crystal & space group & system & theory & result & expt. \\
\hline
Cu-Zn-Ga-Al compound Cu4ZnGa4Al3 & P-43m & - & r²SCAN & CIELAB a* − b* 25 & - \\
Cl1 Cu2 S1 & R3m & - & r²SCAN & shear modulus 18 GPa; Young's modulus 48 GPa & - \\
Ba6 Hf1 S6 Te4 & P-3 & - & r2SCAN+rVV10 & shear modulus 16 GPa; Young's modulus 41 GPa & - \\
B8 O3 Sc7 & P-3m1 & - & r²SCAN & shear modulus 176 GPa; Young's modulus 404 GPa & - \\
Lu2HgS4 (lutetium mercury sulfide) & Fd-3m & - & r²SCAN & cell volume per atom 24.3 A^3/atom & - \\
ZnMnS2 & P-4m2 & - & HSE & calculated VBM–CBM gap 3.56 eV & - \\
ZrW3O8 & P3m1 & - & r2SCAN+U & calculated smallest valence-to-conduction band separation at the same k-point 1.77 eV & - \\
As2 Ca2 O7 & Imma & - & a calculation of effective masses (r2SCAN on HSE06's structure, without spin-orbit coupling) & abs(Ec↑ − Ec↓) 0.00 eV; energy of the next band above the CBM at the same k-point, relative to the CBM 3.44 eV; minimum splitting between the top two valence bands near the VBM 0.16 eV; lowest hole effective mass in any crystal direction 1.41 mₑ; highest hole effective mass in any crystal direction 5.69 mₑ; depth of the highest opposite-spin valence state below the valence band maximum 0.00 eV & - \\
Bi2O3 & C2/c & - & r2SCANh & calculated smallest valence-to-conduction band separation at the same k-point 3.80 eV; density ρ 9.11 g cm⁻³ & Bi2O3 (α, P21/c): density 9.4 g/cm³ (X-ray density); Bi2O3 (β, tetragonal, P-421c): band gap 2.58 eV \\
HgGa2Te4 (mercury gallium telluride) & P2_12_12_1 & - & HSE & calculated VBM–CBM gap 1.23 eV & - \\
ordered CaSe0.5S0.5 & R-3m & - & r²SCAN & net magnetization 0.00 Bohr magnetons per atom & - \\
Sc-Cu-Sn compound ScCuSn & F-43m & - & r²SCAN & formation energy -0.60 eV atom⁻¹ & - \\
As1 O5 V1 & C2 & temperature: 300 & r2SCAN+U & phonon thermal conductivity κph in the direction where it is highest, from the Boltzmann equation with r2SCAN+U at 300 K 7.25 W m⁻¹ K⁻¹; r2SCAN+U BTE mean phonon thermal conductivity at 300 K neglecting phonon-isotope scattering 5.42 W m⁻¹ K⁻¹; 4-phonon to total scattering rate ratio τ_4ph⁻¹/τ_tot⁻¹ for heat-carrying modes (phonon BTE, r2SCAN+U, 300 K) 9.7 %; thermal-conductivity-weighted median phonon mean free path Λ50 at 300 K (Boltzmann transport, r2SCAN with Hubbard U) 32.7 nm; κL along a at 300 K (BTE, r2SCAN+U) 6.97 W m⁻¹ K⁻¹; lattice contribution to the thermal conductivity along b at 300 K (Peierls–Boltzmann equation, r2SCAN with a Hubbard U correction) 2.08 W m⁻¹ K⁻¹ & - \\
rocksalt ScSb & Fm-3m & - & r2SCAN+rVV10 & calculated VBM–CBM gap 0.00 eV & - \\
Mg2Fe3Si3N8 & P-4 & - & r²SCAN & density ρ 4.01 g cm⁻³; ΔE vs. competing phases 83 meV atom⁻¹; crystal binding energy relative to isolated atoms 5.20 eV atom⁻¹; density of states at the Fermi energy 0.46 per eV per atom & - \\
RhTa13O34 (rhodium tantalum oxide) & P-1 & - & r2SCAN+rVV10 & cell volume per atom 11.7 A^3/atom & - \\